{"compound": "UPdAl", "space_group": "P-62m", "method": "SevenNet-0 (machine-learned potential)", "elastic constant C44 [GPa]": 34.59, "Poisson's ratio from the Hill-averaged bulk and shear moduli": 0.401, "polycrystalline P-wave velocity [km s⁻¹]": 3.491, "transverse wave speed c_T in a polycrystalline solid [km s⁻¹]": 1.417, "elastic Debye temperature θ_D [K]": 177.4}
{"compound": "wurtsalt ZnZrN2", "space_group": "P3m1", "method": "PET-MAD-S 1.6 (machine-learned potential)", "elastic constant C44 [GPa]": 53.78, "Poisson's ratio from the Hill-averaged bulk and shear moduli": 0.301, "polycrystalline P-wave velocity [km s⁻¹]": 7.101, "transverse wave speed c_T in a polycrystalline solid [km s⁻¹]": 3.790, "elastic Debye temperature θ_D [K]": 547.0}
{"compound": "TiPd7", "space_group": "P-6m2", "method": "EAM (force field)", "elastic constant C44 [GPa]": 31.40, "Poisson's ratio from the Hill-averaged bulk and shear moduli": 0.384, "polycrystalline P-wave velocity [km s⁻¹]": 4.575, "transverse wave speed c_T in a polycrystalline solid [km s⁻¹]": 1.983, "elastic Debye temperature θ_D [K]": 268.7}
{"compound": "Y2Mn3CoGe4", "space_group": "P-4m2", "method": "PET-OMat-S (machine-learned potential)", "elastic constant C44 [GPa]": 63.72, "Poisson's ratio from the Hill-averaged bulk and shear moduli": 0.277, "polycrystalline P-wave velocity [km s⁻¹]": 5.087, "transverse wave speed c_T in a polycrystalline solid [km s⁻¹]": 2.825, "elastic Debye temperature θ_D [K]": 366.5}
{"compound": "MgPb4S3Se2", "space_group": "I4/mmm", "method": "PET-OMAD-S (machine-learned potential)", "elastic constant C44 [GPa]": 14.36, "Poisson's ratio from the Hill-averaged bulk and shear moduli": 0.261, "polycrystalline P-wave velocity [km s⁻¹]": 3.377, "transverse wave speed c_T in a polycrystalline solid [km s⁻¹]": 1.921, "elastic Debye temperature θ_D [K]": 215.8}
{"compound": "Nb3SnO6", "space_group": "P6322", "method": "MACE-MPA-0 (machine-learned potential)", "elastic constant C44 [GPa]": 8.07, "Poisson's ratio from the Hill-averaged bulk and shear moduli": 0.384}
{"compound": "Fe7Ru3PdNi3", "space_group": "P4mm", "method": "PET-OMat-S (machine-learned potential)", "elastic constant C44 [GPa]": 125.3, "Poisson's ratio from the Hill-averaged bulk and shear moduli": 0.246, "polycrystalline P-wave velocity [km s⁻¹]": 5.210, "transverse wave speed c_T in a polycrystalline solid [km s⁻¹]": 3.023, "elastic Debye temperature θ_D [K]": 433.9}
{"compound": "FeCoSi", "space_group": "P63/mmc", "method": "PET-OMat-S (machine-learned potential)", "elastic constant C44 [GPa]": 31.47, "Poisson's ratio from the Hill-averaged bulk and shear moduli": 0.357, "polycrystalline P-wave velocity [km s⁻¹]": 5.948, "transverse wave speed c_T in a polycrystalline solid [km s⁻¹]": 2.806, "elastic Debye temperature θ_D [K]": 421.6}
{"compound": "Fe2Ni12InGa", "space_group": "I4/mmm", "method": "PET-OMat-S (machine-learned potential)", "elastic constant C44 [GPa]": 110.2, "Poisson's ratio from the Hill-averaged bulk and shear moduli": 0.303, "polycrystalline P-wave velocity [km s⁻¹]": 5.621, "transverse wave speed c_T in a polycrystalline solid [km s⁻¹]": 2.989, "elastic Debye temperature θ_D [K]": 439.2}
{"compound": "RbLi2BiCl6", "space_group": "R-3", "method": "SevenNet-l3i5 (machine-learned potential)", "elastic constant C44 [GPa]": 4.59, "Poisson's ratio from the Hill-averaged bulk and shear moduli": 0.299, "polycrystalline P-wave velocity [km s⁻¹]": 2.839, "transverse wave speed c_T in a polycrystalline solid [km s⁻¹]": 1.519, "elastic Debye temperature θ_D [K]": 160.7}
{"compound": "MnZrF6", "space_group": "R-3", "method": "DFT (PBEsol)", "elastic constant C44 [GPa]": 35.38, "largest single-site spin moment (m_max) [Bohr magnetons]": 4.470, "polycrystalline P-wave velocity [km s⁻¹]": 3.606, "transverse wave speed c_T in a polycrystalline solid [km s⁻¹]": 2.572, "elastic Debye temperature θ_D [K]": 320.8}
{"compound": "CrIr2Rh", "space_group": "P4/mmm", "method": "PET-OMat-S (machine-learned potential)", "elastic constant C44 [GPa]": 238.9, "Poisson's ratio from the Hill-averaged bulk and shear moduli": 0.224, "polycrystalline P-wave velocity [km s⁻¹]": 5.715, "transverse wave speed c_T in a polycrystalline solid [km s⁻¹]": 3.408, "elastic Debye temperature θ_D [K]": 468.2}
{"compound": "Nb5Mn3", "space_group": "P4/mmm", "method": "PET-OMat-S (machine-learned potential)", "elastic constant C44 [GPa]": 61.37, "Poisson's ratio from the Hill-averaged bulk and shear moduli": 0.339, "polycrystalline P-wave velocity [km s⁻¹]": 5.768, "transverse wave speed c_T in a polycrystalline solid [km s⁻¹]": 2.846, "elastic Debye temperature θ_D [K]": 381.3}
{"compound": "Re3Pt12Ni", "space_group": "P4/mmm", "method": "PET-OMat-S (machine-learned potential)", "elastic constant C44 [GPa]": 105.1, "Poisson's ratio from the Hill-averaged bulk and shear moduli": 0.347, "polycrystalline P-wave velocity [km s⁻¹]": 4.227, "transverse wave speed c_T in a polycrystalline solid [km s⁻¹]": 2.045, "elastic Debye temperature θ_D [K]": 276.1}
{"compound": "Sn2PtSe6", "space_group": "P-3m1", "system": "using the Sn2PtS6 cell parameters", "method": "rev-vdW-DF2", "elastic constant C44 [GPa]": 22.32, "Poisson's ratio from the Hill-averaged bulk and shear moduli": 0.336}
{"compound": "Sr2LiAl7", "space_group": "P-4m2", "method": "DFT (PBEsol)", "elastic constant C44 [GPa]": 38.66, "Poisson's ratio from the Hill-averaged bulk and shear moduli": 0.225, "polycrystalline P-wave velocity [km s⁻¹]": 5.917, "transverse wave speed c_T in a polycrystalline solid [km s⁻¹]": 3.526, "elastic Debye temperature θ_D [K]": 415.0}
{"compound": "NiGe2", "space_group": "Fm-3m", "method": "DFT (PBEsol)", "elastic constant C44 [GPa]": 36.87, "Poisson's ratio from the Hill-averaged bulk and shear moduli": 0.371, "polycrystalline P-wave velocity [km s⁻¹]": 4.829, "transverse wave speed c_T in a polycrystalline solid [km s⁻¹]": 2.186, "elastic Debye temperature θ_D [K]": 296.4}
{"compound": "Mn4Co3Ni", "space_group": "I4/mmm", "method": "DFT (PBEsol)", "elastic constant C44 [GPa]": 128.6, "Poisson's ratio from the Hill-averaged bulk and shear moduli": 0.279, "polycrystalline P-wave velocity [km s⁻¹]": 6.452, "transverse wave speed c_T in a polycrystalline solid [km s⁻¹]": 3.575, "elastic Debye temperature θ_D [K]": 528.0}
{"compound": "La4Co2Cu", "space_group": "R-3m", "method": "MACE-MPA-0 (machine-learned potential)", "elastic constant C44 [GPa]": 20.52, "Poisson's ratio from the Hill-averaged bulk and shear moduli": 0.368, "polycrystalline P-wave velocity [km s⁻¹]": 3.167, "transverse wave speed c_T in a polycrystalline solid [km s⁻¹]": 1.448, "elastic Debye temperature θ_D [K]": 166.4}
{"compound": "VNb3C2N2", "space_group": "P3m1", "method": "MACE-MPA-0 (machine-learned potential)", "elastic constant C44 [GPa]": 65.88, "Poisson's ratio from the Hill-averaged bulk and shear moduli": 0.352, "polycrystalline P-wave velocity [km s⁻¹]": 7.802, "transverse wave speed c_T in a polycrystalline solid [km s⁻¹]": 3.726, "elastic Debye temperature θ_D [K]": 564.1}
{"compound": "LaRu2In2B", "space_group": "P4/mmm", "method": "PET-OMat-S (machine-learned potential)", "elastic constant C44 [GPa]": 67.07, "Poisson's ratio from the Hill-averaged bulk and shear moduli": 0.234, "polycrystalline P-wave velocity [km s⁻¹]": 5.154, "transverse wave speed c_T in a polycrystalline solid [km s⁻¹]": 3.037, "elastic Debye temperature θ_D [K]": 375.8}
{"compound": "NiAgAl2", "space_group": "Fm-3m", "method": "GAM", "elastic constant C44 [GPa]": 91.95, "Poisson's ratio from the Hill-averaged bulk and shear moduli": 0.324}
{"compound": "ScPd2Al3", "space_group": "P6/mmm", "method": "PET-OMat-S (machine-learned potential)", "elastic constant C44 [GPa]": 60.90, "Poisson's ratio from the Hill-averaged bulk and shear moduli": 0.286, "polycrystalline P-wave velocity [km s⁻¹]": 5.938, "transverse wave speed c_T in a polycrystalline solid [km s⁻¹]": 3.248, "elastic Debye temperature θ_D [K]": 419.9}
{"compound": "Ba3Al2O6", "space_group": "I4/mmm", "method": "SevenNet-0 (machine-learned potential)", "elastic constant C44 [GPa]": 46.88, "Poisson's ratio from the Hill-averaged bulk and shear moduli": 0.283, "polycrystalline P-wave velocity [km s⁻¹]": 5.477, "transverse wave speed c_T in a polycrystalline solid [km s⁻¹]": 3.015, "elastic Debye temperature θ_D [K]": 403.5}
{"compound": "Zr2Ir3CuSi4", "space_group": "P-4m2", "method": "PET-OMat-S (machine-learned potential)", "elastic constant C44 [GPa]": 58.02, "Poisson's ratio from the Hill-averaged bulk and shear moduli": 0.389, "polycrystalline P-wave velocity [km s⁻¹]": 4.977, "transverse wave speed c_T in a polycrystalline solid [km s⁻¹]": 2.122, "elastic Debye temperature θ_D [K]": 284.7}
{"compound": "Pb5Se4Te", "space_group": "I4/m", "method": "SOGGA", "elastic constant C44 [GPa]": 15.32, "Poisson's ratio from the Hill-averaged bulk and shear moduli": 0.268, "polycrystalline P-wave velocity [km s⁻¹]": 3.282, "transverse wave speed c_T in a polycrystalline solid [km s⁻¹]": 1.847, "elastic Debye temperature θ_D [K]": 199.1}
{"compound": "CrIr7", "space_group": "Fm-3m", "method": "DFT (PBEsol)", "elastic constant C44 [GPa]": 274.6, "largest single-site spin moment (m_max) [Bohr magnetons]": 1.804, "magnetocrystalline anisotropy energy (positive for an easy axis) [meV atom⁻¹]": 0.000, "uniaxial magnetocrystalline anisotropy constant K_u (positive for easy axis) [MJ/m³]": 0.000, "orbital part of the moment on the most strongly magnetic element [Bohr magnetons]": 0.073, "Poisson's ratio from the Hill-averaged bulk and shear moduli": 0.232}
{"compound": "Fe4Pd4Ni5", "space_group": "I4/m", "method": "EAM (force field)", "elastic constant C44 [GPa]": 79.55, "Poisson's ratio from the Hill-averaged bulk and shear moduli": 0.368, "polycrystalline P-wave velocity [km s⁻¹]": 4.655, "transverse wave speed c_T in a polycrystalline solid [km s⁻¹]": 2.125, "elastic Debye temperature θ_D [K]": 307.0}
{"compound": "NbAuAl", "space_group": "P63/mmc", "method": "PET-MAD-S 1.6 (machine-learned potential)", "elastic constant C44 [GPa]": 66.35, "Poisson's ratio from the Hill-averaged bulk and shear moduli": 0.319, "polycrystalline P-wave velocity [km s⁻¹]": 4.795, "transverse wave speed c_T in a polycrystalline solid [km s⁻¹]": 2.470, "elastic Debye temperature θ_D [K]": 322.2}
{"compound": "Zr5Si2C3", "space_group": "R-3m", "system": "on the lattice of Zr5Ga2C3", "method": "PET-MAD-S 1.6 (machine-learned potential)", "elastic constant C44 [GPa]": 107.9, "Poisson's ratio from the Hill-averaged bulk and shear moduli": 0.209, "polycrystalline P-wave velocity [km s⁻¹]": 6.848, "transverse wave speed c_T in a polycrystalline solid [km s⁻¹]": 4.155, "elastic Debye temperature θ_D [K]": 539.7}
{"compound": "Ni5Mn3", "space_group": "I4/mmm", "method": "MACE-MPA-0 (machine-learned potential)", "elastic constant C44 [GPa]": 127.0, "Poisson's ratio from the Hill-averaged bulk and shear moduli": 0.352, "polycrystalline P-wave velocity [km s⁻¹]": 5.378, "transverse wave speed c_T in a polycrystalline solid [km s⁻¹]": 2.571, "elastic Debye temperature θ_D [K]": 375.9}
{"compound": "Ir8Ge", "space_group": "I4/mmm", "method": "SevenNet-l3i5 (machine-learned potential)", "elastic constant C44 [GPa]": 125.7, "Poisson's ratio from the Hill-averaged bulk and shear moduli": 0.371, "polycrystalline P-wave velocity [km s⁻¹]": 4.818, "transverse wave speed c_T in a polycrystalline solid [km s⁻¹]": 2.184, "elastic Debye temperature θ_D [K]": 300.1}